bare Si(001) slab with the (2×1) reconstruction, band of the antisymmetric deformation of CH3 bonded to Si (2 modes per cell) at the reacting site after the step SiH3CH3(g) → SiH2CH3* + H* (at neighbouring atoms of two dimers in one row (bare Ge and bare Ge)), 2.4 nm² cell / DFT (PBEsol) (remark: not checked against measurements; the product may have lower forms; rough, from few k-points) / integrated IR absorption intensity per cell, summed over both in-plane polarisations 25 km/mol
m-zirconia, oxygen monovacancy (V_O), fourfold O site, charge +2, no free-carrier scattering, 1e20 defects/cm³, averaged over directions / PBEsol (partly with r2SCAN force constants) + T-matrix and Boltzmann transport (remark: the same calculation in r2SCAN missed its lab check on dopants that give free carriers; the defect's scattering is probably a little low; the host's anharmonic force constants fit less well than usual; a lower structure may have been missed; this charge state may not be the stable one) / phonon thermal conductivity degradation (T = 300 K) 17 % / defect-induced thermal resistivity at 300 K 19 m K/kW
low-cristobalite SiO2 (101) facet carrying trimethylsilyloxy groups at 2.4/nm² and OH at 2.4/nm², F atom (in F2N; bonded to N; one of 2 alike) of reacted NF3 (split into CH3F2N (with CH3 from the slab, with no bond to the surface) and F (on Si)), coverage 0.61 per nm² / r2SCAN ΔSCF on r2SCAN+rVV10 geometries (remark: its lab check passed, but had no case like this; one of several forms of this termination; other products may be lower) / fluorine 1s ionisation energy referred to the adsorbate-free surface's vacuum level after calibration against a single measured line 691.57 eV
HfZrO4 (P-1), As on Hf's site, an ordered alloy, in the growth that favours it most, with chemical potentials relative to the elements of -0.76 eV for As and -8.21 eV for Hf / r2SCAN with HSE06 band edges (remark: not checked against measurements) / defect formation energy of the +1 charge state for EF at the valence band edge -0.89 eV / defect formation energy of the 0 charge state for EF at the valence band edge 1.76 eV / defect formation energy of the -1 charge state for EF at the valence band edge 3.66 eV / formation energy (EF = Eg/2) 0.97 eV